Simulation summary

With GFN1-xTB (tight binding), we obtain for Mo$_2$WNbS$_8$ (space group Pmm2) (remark: without LO-TO splitting) an ω$_{max}$(Γ) of 426 1/cm. Calculations on AlGa$_5$As$_6$ (space group Cm) with GFN1-xTB (tight binding) yield a θ$_D$ from elastic constants of 283.6 K.